crystal & symmetry & method & median photon energy of the optical transitions [eV] \\
\hline
tetragonal SnSiO4 & No. 88 & PBEsol & 9.617 \\
RbAuC2 & P4/mmm & PBEsol & 4.714 \\